| formula | space group | theory | result |
|---|---|---|---|
| tetragonal Sr₂BaSiO₅ | I4/mcm | r2SCAN | high-frequency dielectric constant ε_∞ 3.37; lowest optical phonon frequency at Γ 82 cm^-1; top of the phonon spectrum at Γ with the LO–TO correction applied 982 cm^-1; average frequency of the IR-active modes 171 cm^-1 |
| WO2F2 | Fmm2 | r2SCAN | high-frequency dielectric constant ε_∞ 3.73 |
| Rb2HgSe2 | Pbam | r2SCAN | high-frequency dielectric constant ε_∞ 3.95 |
| Sc₂Ca₃Ge₃O₁₂ garnet | - | r2SCAN | high-frequency dielectric constant ε_∞ 3.54; lowest optical phonon frequency at Γ 105 cm^-1; top of the phonon spectrum at Γ with the LO–TO correction applied 826 cm^-1 |